Simulation summary

r²SCAN on HSE06 geometries gives the complex formed by C at the N position and Ca at the Al position in wurtzite aluminum nitride (P6_3mc, no. 186) (charge +1, spin 1/2, about Cs symmetry, nucleus: Al with 4 N at 1.85 to 1.91 Å, 1.91 Å from the atom with the most spin, mean of 2 alike) (remark: this charge is never the stable one; the isotropic part lacks core polarization) a ²⁷Al isotropic hyperfine coupling constant of -26.1 MHz and a ²⁷Al anisotropic hyperfine constant b (A∥ = a + 2b) of 0.62 MHz.
DD-PBE0 on HSE06 geometries predicts that C on Al's site next to C on Al's site in alpha-Al2O3 (R-3c) (charge +3, spin 1/2, about C1 symmetry, nucleus: Al with 6 O at 1.81 to 2.19 Å, 1.9 Å from the atom with the most spin) (remark: the isotropic part lacks core polarization) has a ²⁷Al isotropic hyperfine coupling constant of -18.5 MHz and a ²⁷Al anisotropic hyperfine constant b (A∥ = a + 2b) of 1.15 MHz.